First-principles data

formula & case & method & remark & layer-averaged reaction energy per molecule [eV] \\
\hline
amorphous HfO2 with 6.7 OH per nm² & full inhibitor layer of 1-octanethiol (bound by OctSH + OH* → C8H17S* + H2O), 1.19 nm² cell, 4.2 molecules per nm² & rev-vdW-DF2//r²SCAN+rVV10 & r2SCAN+rVV10 missed its lab check on layers' densities and losses; one patch of a glass that a learned potential made; the full layer is unfavourable at 200 °C and 100 Pa & -0.18 \\